According to rev-vdW-DF2, the band of the O-H stretch of OH bonded to Hf (one mode per cell) at the reacting site before the step O-H* + MoO2Cl2 → O-MoO2Cl* + HCl on amorphous HfO2 with a surface OH density of 6.7 nm⁻² (cell area 1.2 nm²) (remark: not checked against measurements; one small patch, and a learned potential made the glass) has an infrared intensity I_⊥ (per cell, field perpendicular to the surface plane) of 12 km/mol.